First-principles data

## amorphous indium-gallium oxide (1:5 In:Ga), H atom (neighbours Ga at 1.58 Å (which has 5 O), Ga at 2.08 Å (3 O); nearest O at 2.45 and 2.56 Å) at an O vacancy holding one H (charge -1; as H on metal; the missing O was bonded to 4 Ga; nearest metals Ga at 1.4 Å, Ga at 1.8 Å, Ga at 2.3 Å, Ga at 2.5 Å and Ga at 3.3 Å)
HSE06 on r²SCAN geometries results
remark: such values missed their lab check, which had only other elements; a learned potential made the glass; it may ionize in a larger cell; metals trap two of the electrons, and in HSE06 such forms are almost never as stable as charge +1
C_Q(²H): 0.076 MHz
EFG asymmetry parameter η: 0.14

## Σ19 (331)[1-10] symmetric tilt grain boundary in fcc Ir, uniaxial tensile strain along the GB normal, no Poisson contraction, 0 K, 28-site bicrystal, narrowest width 2.7 Å, GB separation 13 Å, cutoff energy 450 eV
DFT (PBEsol) results
remark: not checked against measurements; usually a few % past an instability
ideal strength in tension, taken as the highest normal stress: 39.2 GPa

## amorphous indium-zinc oxide (1:2 In:Zn), O atom (bonded to 4 In; 3.35 Å from the defect) at an O vacancy holding two H (charge +2; as one H on metal and a hydroxyl; the missing O was bonded to 1 In and 3 Zn; nearest metals Zn at 1.7 Å, In at 1.9 Å, Zn at 2.2 Å, Zn at 2.7 Å and In at 3.3 Å)
HSE06 on r²SCAN geometries results
remark: such values missed their lab check; a learned potential made the glass
¹⁷O NMR quadrupolar coupling parameter C_Q: -3.09 MHz

## hydrogen-terminated 4H-SiC(0001) with one Si-H bond per top-layer Si atom, etch step (*C)2SiH2 + H(g) → (*C)SiH3 + *C• (H• breaking the Si-C back bond, from the Si side; once the site has reacted with 1 H2), cell area 0.98 nm²
HSE06-D3(BJ)//r²SCAN+rVV10 results
remark: this method missed its lab check on barriers; a lower path may exist; on the hexagonally stacked one of this polytype's two terraces; semilocal DFT tends to lower or remove radicals' barriers
E_act (adsorbed reactants → TS): 0.28 eV
transition-state energy minus the sum of the isolated reactant energies: 0.25 eV
energy barrier for the reverse reaction: 0.40 eV

## amorphous In-Ga oxide (In:Ga = 1:1), O atom (bonded to 1 In and 2 Ga at 1.82 to 2.11 Å) (the higher in coupling of 2 such), defect-free, quenched sample 7
HSE06 on r²SCAN geometries results
remark: such values missed their lab check; a learned potential made the glass
¹⁷O NMR quadrupolar coupling parameter C_Q: 5.85 MHz

## α-cristobalite SiO2(101) slab bearing 4.9 single silanols (≡Si-OH) per square nanometer of surface, band of the Hf-O stretch of OH bonded to Hf (mixed with the Hf-O stretch of O bonded to Hf and Si; the lower in wavenumber of 2 such; one mode per cell) at the reacting site after the step Hf-O-H* + SiH(NMe2)3 → Hf-O-SiH(NMe2)2* + HNMe2 (earlier: HfCl4 binds at O-H and loses Cl as HCl, then H2O replaces the grafted group's Cl with OH, releasing HCl (three times)), 1.6 nm² surface cell
r²SCAN+rVV10 results
remark: the product may have lower forms; less sure, as it couples to atoms that were held
band composition (share of the assigned motion): 66 %

## a free-standing (210) film of 8 cation layers cut from antipolar orthorhombic (Pbca) ZrO2, indexed on a 10.1 × 5.3 × 5.1 Å cell, with 6 H2O taken up on each face per 74 Å² cell
one-shot HSE06 on r²SCAN+rVV10 orbitals and geometries results
remark: not checked against measurements; sensitive to the arrangement of H
ionization potential change ΔI compared with the bare slab (bulk valence band top to vacuum level, both faces averaged): 0.16 eV

## reaction MoH2Cp2* → MoH2(Cp)* + (Cp)* on Si-terminated tetragonal MoSi2(112) precovered with 3.6 N(CH3)2 per nm², supercell area of 1.65 nm²
harmonic transition-state theory on RPBE//rev-vdW-DF2 results
remark: a lower path may have been missed; DFT didn't follow the whole path; may be too fast, as any rise to the separated fragments isn't counted
common logarithm of the reaction probability per surface collision from the gas phase at 300 °C, layer blocking not included: -39.3